First-principles data

Within r²SCAN, dicalcium lead tetraoxide (Ca2PbO4) (space group Pbam) is found to have a mean Bader basin volume (Ca) of 11.9 Å³, a mean Bader basin volume (Pb) of 14.1 Å³ and a mean Bader basin volume (O) of 14.7 Å³.
Within r²SCAN, MoSb2 (space group Cmc21) is found to have a mean Bader basin volume (Mo) of 17.5 Å³ and a mean Bader basin volume (Sb) of 24.0 Å³.
Cs3KNp2Te6 (space group C2/m) was studied in r2SCAN+rVV10, where its mean Bader basin volume (Cs) equals 41.1 Å³, its mean Bader basin volume (K) equals 21.6 Å³, its mean Bader basin volume (Np) equals 23.0 Å³ and its mean Bader basin volume (Te) equals 51.2 Å³.
La2YScS6 (space group P21/c) was studied in r²SCAN, where its mean Bader basin volume (La) equals 21.3 Å³, its mean Bader basin volume (Y) equals 14.0 Å³, its mean Bader basin volume (Sc) equals 10.0 Å³ and its mean Bader basin volume (S) equals 29.1 Å³.
Within r²SCAN, SrNi4GeP2 (space group P4/mmm) is found to have a mean Bader basin volume (Sr) of 18.2 Å³, a mean Bader basin volume (Ni) of 12.5 Å³, a mean Bader basin volume (Ge) of 14.4 Å³ and a mean Bader basin volume (P) of 20.9 Å³.
KBaHgBi (space group F-43m) was studied in r2SCAN+rVV10, where its mean Bader basin volume (K) equals 21.3 Å³, its mean Bader basin volume (Ba) equals 30.3 Å³, its mean Bader basin volume (Hg) equals 39.0 Å³ and its mean Bader basin volume (Bi) equals 53.8 Å³.
Within r2SCAN+U, HgZnCoF6 (space group P-31c) is found to have a mean Bader basin volume (Hg) of 18.4 Å³, a mean Bader basin volume (Zn) of 8.6 Å³, a mean Bader basin volume (Co) of 9.2 Å³ and a mean Bader basin volume (F) of 13.8 Å³.
Ba2Au12Al7 (space group P-6) was studied in r²SCAN, where its mean Bader basin volume (Ba) equals 23.9 Å³, its mean Bader basin volume (Au) equals 25.1 Å³ and its mean Bader basin volume (Al) equals 8.2 Å³.
RbBa2SbO5 (space group Immm) was studied in r²SCAN, where its mean Bader basin volume (Rb) equals 25.6 Å³, its mean Bader basin volume (Ba) equals 24.4 Å³, its mean Bader basin volume (Sb) equals 9.2 Å³ and its mean Bader basin volume (O) equals 15.3 Å³.
Li2Sc2Au2InAl (space group P-4m2) was studied in r²SCAN, where its mean Bader basin volume (Li) equals 3.5 Å³, its mean Bader basin volume (Sc) equals 11.9 Å³, its mean Bader basin volume (Au) equals 33.8 Å³, its mean Bader basin volume (In) equals 25.4 Å³ and its mean Bader basin volume (Al) equals 13.7 Å³.
beta-lithium aluminide was studied in r²SCAN, where its mean Bader basin volume (Li) equals 3.7 Å³ and its mean Bader basin volume (Al) equals 28.2 Å³.
FeRuRh2Ir4 (space group P4/mmm) was studied in r²SCAN, where its mean Bader basin volume (Fe) equals 9.3 Å³, its mean Bader basin volume (Ru) equals 13.4 Å³, its mean Bader basin volume (Rh) equals 13.0 Å³ and its mean Bader basin volume (Ir) equals 15.4 Å³.